* α-cristobalite SiO2(101) with 4.9 single silanols per nm², band of the symmetric Si-N stretch of N bonded to two C and Si (mixed with the symmetric N-C stretch of CH3 bonded to N; one mode per cell) at the reacting site after the step O-SiMe3* + SiH(NMe2)3 → O-SiH(NMe2)2* + SiMe3(NMe2) (earlier: SiMe3(NMe2) binds at O-H and loses NMe2 as HNMe2), 1.6 nm² cell: GGA-PBEsol (remark: not checked against measurements; the product may have lower forms; rough, from few k-points) IR intensity per cell summed over both in-plane directions 23 km/mol
* otherwise H-passivated Si(001)-(2×1) surface, band of the Si-C stretch of CH3 bonded to Si (one mode per cell) at the reacting site after the step SiH3CH3(g) → SiH3* + CH3* (at the two atoms of one dimer (bare Si and bare Ge)), 2.4 nm² cell: GGA-PBEsol (remark: not checked against measurements; the product may have lower forms; rough, from few k-points) IR intensity per cell summed over both in-plane directions 7.0 km/mol